Computed values

When a surface Co atom (bonded to H and 9 Co; level with the adsorbate-free surface's top heavy atom; one of 2 alike) beside reacted SiHCl3 (split into Cl2Si (on Co), H (on Co) and Cl (on Co)) on Co(0001) (clean surface) (adsorption density 1.19 nm⁻²) is calculated with RPBE ΔSCF on r2SCAN+rVV10 geometries (remark: its lab check passed, but had no case like this; other products may be lower; about the mean of a spin-split line), the Co 2p3/2 BE shift from the substrate signal is -0.15 eV.